- orthorhombic Cs$_2$TaO$_3$F in Cmmm, no. 65: r²SCAN+rVV10 net moment 0.00 μB/atom
- Sn<sub>2</sub>BF<sub>7</sub> in P3m1, #156: r²SCAN+rVV10 net moment 0.00 μB/atom
- Rb2HfGe3O9 in P63/m: r2SCAN meta-GGA net moment 0.00 μB/atom
- ThOs<sub>2</sub>Ge<sub>2</sub> (thorium osmium germanide) in I4/mmm, #139: r2SCAN meta-GGA net moment 0.00 μB/atom
- Li<sub>3</sub>PS<sub>4</sub> in I-43m, #217: r²SCAN+rVV10 net moment 0.00 μB/atom
- Tl<sub>2</sub>AgCuI<sub>4</sub> (thallium silver copper iodide) in I-42m, #121: r²SCAN+rVV10 net moment 0.00 μB/atom
- Y<sub>3</sub>RuAs<sub>2</sub> (yttrium ruthenium arsenide) in P-3m1, #164: r2SCAN meta-GGA (remark: the magnetic order is undecided) net moment 0.00 μB/atom
- ZrRhBi in F-43m: r²SCAN+rVV10 net moment 0.00 μB/atom